DFT results

| Formula | Case | Method | Remark | Result |
|---|---|---|---|---|
| cubic diamond (C) | complex formed by a substitutional N dopant and a substitutional S dopant, charge +2, spin 1/2, about C3v symmetry, nucleus: C with 4 C at 1.53 to 1.55 Å, 3.17 Å from the atom with the most spin, mean of 6 alike | HSE | - | ¹³C Fermi contact term a 6.76 MHz; axial component b of the carbon-13 hyperfine tensor (A∥ = a + 2b) 0.84 MHz; Voronoi spin population of the atom 0.005 electrons; net s-electron spin within the atom's projector augmented-wave sphere 0.001 electrons; p-projected spin magnetization within the atom's PAW sphere 0.002 electrons |
| zinc blende SiC | complex formed by a C-on-Si antisite and O at the C position, 3C polytype, charge +1, spin 1/2, about C3v symmetry, nucleus: C with 3 C at 1.56 Å, part of the defect and with the most spin | r2SCAN on HSE06 geometries | in a test radical the isotropic part was over 25% off the all-electron value | ¹³C Fermi contact term a 120 MHz; axial component b of the carbon-13 hyperfine tensor (A∥ = a + 2b) 48.0 MHz |